DFT results

Within r2SCAN, a neutral F interstitial in PdTl2F5 (P4/mmm) (32-atom cell) is found to have a largest shift of a host atom of 0.423 Å.